Compound, Symmetry, Theory, Remark, EPC constant λ, Transport electron-phonon coupling constant λtr along a, Transport electron-phonon coupling constant λtr along c, ωln (log-averaged phonon frequency) [meV]
ReBe2, P63/mmc, r2SCAN, not checked against measurements, 0.471, 0.468, 0.481, 25.0
SnAuCu, "I4/mmm, no. 139", r2SCAN with spin–orbit coupling, not checked against measurements, 0.489, 0.527, 0.469, 7.43